Simulation summary

crystal, symmetry, method, remark, calculated energy depth to which empty surface states extend into the bandgap [eV], calculated band gap narrowing due to occupied surface states [eV], calculated total in-gap energy width of surface states [eV]
Cu2Ga2MoO16W3, "P1, triclinic", a search for surface states (r2SCAN), the crystal distorts in a learned potential, 1.59, 0.44, 2.03